Computed values

In9Al3Ru4 (space group P1), +1.2% (001) biaxial strain by PBEsol -> softest optical mode frequency at q = 0 (negative if unstable) 46.17 cm-1
2H-WTe2 by rVV10 -> softest optical mode frequency at q = 0 (negative if unstable) 20.94 cm-1, mean κ_lat (T = 300 K) 14.52 W m⁻¹ K⁻¹, lattice thermal conductivity perpendicular to the c axis at 300 K 20.54 W m⁻¹ K⁻¹, mean phonon thermal conductivity κph at 300 K, excluding phonon-isotope scattering 14.93 W m⁻¹ K⁻¹
Mg5STe4 (space group R3m) by PBEsol -> softest optical mode frequency at q = 0 (negative if unstable) 25.24 cm-1
Mg2YbSb2 (space group P-3m1) by MACE-MPA-0 (machine-learned potential) -> softest optical mode frequency at q = 0 (negative if unstable) 75.65 cm-1
Y2Co2RhSn (space group C2/m), on the lattice of Y2Co2RhGe by r2SCAN -> softest optical mode frequency at q = 0 (negative if unstable) 64.04 cm-1
ScNbMoGa (space group P4mm), +1% biaxial strain in the (110) plane, other dimensions held by PET-OMat-S (machine-learned potential) -> softest optical mode frequency at q = 0 (negative if unstable) 115.5 cm-1
SnGe7Si4 (space group P1), +0.8% (001) biaxial strain by MACE-MPA-0 (machine-learned potential) -> softest optical mode frequency at q = 0 (negative if unstable) 72.03 cm-1
InCdSc2 (space group Fm-3m) by HISS -> softest optical mode frequency at q = 0 (negative if unstable) 121.3 cm-1
GaMoHf (space group I4mm) by PBEsol -> softest optical mode frequency at q = 0 (negative if unstable) 155.2 cm-1, phonon-induced electrical resistivity parallel to the basal plane at 300 K 94.38 uOhm cm, c-axis resistivity due to electron-phonon scattering at 300 K 34.80 uOhm cm, λe-ph 0.596, mean free path of electrons at 300 K 2.105 nm
CsCuC2 (space group P4/mmm) by LDA -> softest optical mode frequency at q = 0 (negative if unstable) 20.99 cm-1
rhombohedral MoS2 by vdW-DF-cx -> softest optical mode frequency at q = 0 (negative if unstable) 285.9 cm-1
RhRbS2 (space group R-3m) by PBEsol -> softest optical mode frequency at q = 0 (negative if unstable) 83.98 cm-1